Computed values

crystal & space group & functional & calculated band gap [eV] \\
\hline
Ti2NbFe2Pd & I4/mmm & HSE06 & 0.00 \\